Simulation summary

Compound	Symmetry	Case	experiment	Method	Remark	Result
Y5CuIn4	P4/mmm	-	-	r2SCAN	-	density 6.344 g/cm3; average nearest-neighbour interatomic distance 3.193 Å; a-axis lattice constant 3.535 Å; lattice parameter c 20.26 Å; mean bond length between the Cu site and its 8 nearest neighbours 3.011 Å
Rh2MnIn	P4/mmm	spins 120° spiral	-	AM05	-	magnetic moment 0.00 Bohr magnetons per atom
MgSc2SnO	P4/mmm	-	-	MACE-MPA-0 (machine-learned potential)	-	stiffness matrix element C44 10.15 GPa; ν_VRH 0.339
Gd2S3-type yttrium oxide	-	-	Y2O3 (Ia-3): band gap = 5.6 eV (approximate value)	PBEsol	-	calculated Eg^dir 2.650 eV
K2SeCl4I2	I4/mmm	-	-	LDA	-	harmonic mean of the directional hole effective masses 0.814 m₀
Mg2ZrAg	I4/mmm	-	-	PET-OMat-S (machine-learned potential)	-	lowest zone-centre optic mode frequency (negative when imaginary) 64.52 cm^-1
Ga2Al2NP3	P3m1	uniaxial strain ∥ [0001]: -1.5%	-	r2SCAN	-	calculated band gap 0.68 eV
CdHgSeTe	Pmm2	-	-	PET-OMat-S (machine-learned potential)	without LO-TO splitting	maximum zone-center phonon frequency (no LO-TO splitting) 156 cm^-1
La6Bi3PS2	C2/m	-	-	PET-MAD-S 1.6 (machine-learned potential)	-	lowest zone-centre optic mode frequency (negative when imaginary) 50.43 cm^-1
Cd2TeCl2	P-3m1	-	-	LDA	without LO-TO splitting	maximum zone-center phonon frequency (no LO-TO splitting) 228 cm^-1
BAlPSb	P-4m2	-	-	PBEsol	-	DOS near EF (about ±0.4 eV) 0.191 states/eV per atom
Au8AgPb2	C2/m	-	-	PBEsol	-	mean bond length between the Pb site and its 12 nearest neighbours 3.264 Å
C11H20N2Se3	P1	-	-	vdW-DF	doubtful	effective mass of electrons 3.79 m₀
LuLa3O	Pm-3m	-	-	HSE06	-	mean atomic volume 27.7 Å³ per atom
In5GaSb5As	P3m1	(0001) biaxial strain, ε = +0.75%	-	N12	-	total energy per atom referenced to zero strain 0.975 meV atom⁻¹; average in-plane stress (tensile positive) 0.667 GPa
HfO2	P3121	-	HfO2 (monoclinic, P21/c): band gap = 5.7 eV	AM05+U	-	calculated band gap 4.72 eV
LuIrSi3	I4mm	-	-	PET-OMat-S (machine-learned potential)	without LO-TO splitting	maximum zone-center phonon frequency (no LO-TO splitting) 429 cm^-1
YRh2GaGe	P4/nmm	-	-	MVS	-	DOS near EF (about ±0.2 eV) 0.588 states/eV per atom
Sr12Si3GeO4	Pm	uniaxial strain ∥ [001]: +1.5%	-	r2SCAN	-	calculated band gap 0.65 eV
CsUAgS3	Cmcm	-	-	HSE06	-	largest atomic spin magnetic moment 1.890 μB
La2AlInO6	R-3	constrained to the La2ScAlO6 lattice	-	r2SCAN	-	strong-absorption onset (α = 10 μm⁻¹) 5.422 eV; spectral reflectance at 589 nm 12.92 %; refractive index n (λ = 589 nm) 2.122; 589 nm extinction coefficient 0.000; refractive index n (λ = 193 nm) 2.631; 193 nm extinction coefficient 0.925
Fe2CrCSn	P4/mmm	(001) biaxial strain, ε = +2%	-	PBEsol	-	mean atomic volume 11.7 Å³ per atom
Hg3S2Se	R3m	-	-	PBEsol	-	mean atomic volume 26.5 Å³ per atom
InAl2NAs2	P3m1	-	-	HSE06	doubtful: it includes the strain energy of another functional's geometry	E_form -0.27 eV atom⁻¹
Cu2ZnCdGa2S6	P1	+2.4% biaxial strain in (001), no Poisson relaxation	-	r2SCAN+D3(BJ)	-	harmonic mean of the directional hole effective masses 0.480 m₀; total energy per atom referenced to zero strain 12.84 meV atom⁻¹; average in-plane stress (tensile positive) 4.167 GPa
Hf4CoNi3Ge4	I-42m	-	-	PBEsol	-	mean atomic volume 15.0 Å³ per atom
Y3As2Bi	P-3m1	P3m1 order with 33% unlike pairs	-	MACE-MPA-0 (machine-learned potential)	doubtful: a label or description may not fit the structure that was computed	ΔE relative to the P-3m1 ordered structure (33% unlike pairs) 0.048 meV atom⁻¹
SrNi3B	Imma	-	-	GAM	-	E_form 0.05 eV atom⁻¹
In2Al2SeS3	C2/m	C2/m order with 40% unlike pairs	-	PBEsol	-	DOS near EF (about ±0.4 eV) 0.076 states/eV per atom; ΔE relative to the Cm ordered structure (40% unlike pairs) -0.578 meV atom⁻¹
V6PtAl	Pm-3	-	-	PBEsol+DMFT	-	max. long-lived d moment (PM state) 0.338 μB; largest instantaneous d-shell moment m_inst 1.915 μB; quasiparticle mass renormalisation 1.336
K3Ag2AuAs2	P2/c	-	-	r2SCAN	-	mean atomic volume 27.6 Å³ per atom
Mo2Co3Al	Cmmm	under 6 GPa	-	PBEsol	-	mean atomic volume 11.9 Å³ per atom